Simulation summary

Formula  System  Method  Remark  Result
gaseous GeMe2F2  name: difluorodimethylgermane  ωB97M-V//ωB97X-D3(BJ)  not checked against measurements; the ion is at best metastable; a dipole-bound anion wouldn't show in this basis  electron affinity E(optimized neutral) − E(optimized anion) -0.21 eV
gas-phase ion-pair dissociation e⁻ + Ge(GeH3)Cl3 → Ge(GeH3)Cl2⁺ + Cl⁻ + e⁻  -  B2GP-PLYP-D3(BJ)//ωB97X-D3(BJ)  not checked against measurements  thermodynamic threshold energy at 0 K 7.77 eV